DFT results

| formula | space group | system | theory | remark | result | expt. |
|---|---|---|---|---|---|---|
| B20 NiSi | - | neutral missing Ni atom (V_{Ni}), 32-atom cell, Ni-rich | PET-OMat-S (machine-learned potential) | - | E_f 1.11 eV | - |
| orthorhombic HfSn3O8 | Pmmm | neutral missing Sn atom (V_{Sn}) (site 3 of 3), 24-atom cell | SCAN | - | total magnetic moment per cell 4.001 μB; maximum spin magnetic moment on a single atom 0.525 μB | - |
| trigonal NiZnInSb | P3m1 | (11-20) facet, 4.2 Å film | DFT-LDA | doubtful: it includes the strain energy of another functional's geometry | surface energy per unit area 1.00 J m-2 | - |
| cubic Sn4GeC3 | P-43m | - | GGA-PBEsol | - | formation energy 0.78 eV atom⁻¹ | - |
| AlB2-type ZrB2 | P6/mmm | Cl substituting for B, 1 in 16 | r2SCAN meta-GGA | - | D(E) averaged from about 0.4 eV below to about 0.4 eV above E_F 0.199 states/eV per atom | - |
| monoclinic Hf2ZrSe6 | C2/m | 2D slab, 2 layers | HSE06@PBE | - | E_vac − E_CBM 4.74 eV | - |
| FeB-type HfSi | - | - | DFT-LDA | doubtful: it includes the strain energy of another functional's geometry | formation energy -0.90 eV atom⁻¹ | formation enthalpy -34 kcal/mol (298 K, listed as formation energy) |
| NaTaN2 | R-3m | (11-20) surface, 4.7 Å film | GGA-PBEsol | - | E_vac − E_CBM 3.21 eV | - |
| Ti2WMoAl12 | I4/mmm | neutral Mo-on-Ti antisite, 32-atom cell, from the pure elements | PET-OMAD-S (machine-learned potential) | - | E_f 0.44 eV | - |
| trigonal TaMoS3Se | P3m1 | neutral missing Mo atom (V_{Mo}), 24-atom cell, from the pure elements | r2SCAN meta-GGA | doubtful: it includes the strain energy of another functional's geometry | E_f 5.60 eV | - |
| orthorhombic Ge2N2O | Cmc2_1 | (110) facet, 19.7 Å film | r2SCAN meta-GGA | - | VBM depth below vacuum 6.89 eV | - |
| hexagonal MoP | P-6m2 | - | DFT-LDA | - | formation energy -0.79 eV atom⁻¹ | - |
| 2H-SnS2 | P-3m1 | sheet, 2 layers | r²SCAN+D3(BJ) | - | E_vac − E_CBM 5.21 eV | SnS2 (P-3m1): electron affinity 4.16 eV (single crystal, 300 K, slight surface contamination, possible band bending, XPS and IPES) |
| orthorhombic ordered In0.5Ga0.5As0.5Sb0.5 | Pmm2 | neutral Sb-on-In antisite (Sb_{In}), 32-atom cell | GGA-PBEsol | doubtful | total magnetic moment per cell 0.248 μB; maximum spin magnetic moment on a single atom 0.030 μB | - |
| NiBi2TiS6 | R3 | Hg substituting for Bi (site 2 of 2), 1 in 8 | GGA-PBEsol | not the ground state | a 6.529 angstrom; cell parameter along the c axis 16.19 angstrom; average bond length at the dopant site (6 nearest neighbors) 2.878 angstrom; per-atom volume change ΔV/V_0 -2.052 % | - |
| tetragonal YCuAs2 | P4/nmm | Sn-for-As substitution (Sn_{As}) (4-fold site), 1 in 16 | GGA-PBEsol | - | D(E) averaged from about 0.4 eV below to about 0.4 eV above E_F 0.292 states/eV per atom | - |
| tetragonal Cs2InBiBrCl5 | I4mm | - | HSE06 hybrid DFT | - | calculated energy band gap 1.90 eV | - |
| Zr3CN | R-3 | - | PET-OMat-S (machine-learned potential) | - | formation energy -1.09 eV atom⁻¹ | - |
| rhombohedral Au2In3Sn | R3m | (11-20) facet, 9.3 Å film | GGA-PBE | - | workfunction 4.03 eV | - |
| orthorhombic TiIrSi2 | Pmn2_1 | (100) facet, 5.9 Å film | GGA-PBE | - | average nearest-neighbor distance ⟨d_NN⟩ 2.473 angstrom; distance between the top and bottom atomic planes of the slab 4.210 angstrom; minimum distance between any two atoms 2.360 angstrom | - |
| NiRu | P4/mmm | (110) surface, 9.0 Å film | GGA-PBEsol | - | workfunction 4.98 eV | - |
| monoclinic Zr8C3N5 | Cm | O-for-N substitution (O_{N}) (site 2 of 5), 10% O | GGA-PBEsol | - | D(E) averaged from about 0.4 eV below to about 0.4 eV above E_F 0.274 states/eV per atom | - |
| Cd2Hg2SeTe3 | R3m | (11-20) surface, 4.6 Å film | r2SCAN meta-GGA | - | average nearest-neighbor distance ⟨d_NN⟩ 2.700 angstrom; distance between the top and bottom atomic planes of the slab 2.901 angstrom; minimum distance between any two atoms 2.589 angstrom | - |
| orthorhombic HfSnO4 | Cmmm | (010) facet, 6.8 Å film | DFT-LDA | - | VBM depth below vacuum 7.88 eV | - |